Computed values

| Formula | Theory | Remark | Reaction enthalpy at 298 K [kJ/mol] |
|---|---|---|---|
| gas-phase reaction Mg(OtBu)2 + NH3 → Mg(NH2)(OtBu) + tBuOH | ωB97M(2)//PBE0-D3(BJ) | not checked against measurements | 58.6 |
| the gas-phase reaction Mo(N(CH3)2)4 → Mo(N(CH3)2)3 + N(CH3)2 | r2SCAN+rVV10//PBE0-D3(BJ) | not checked against measurements | 271.0 |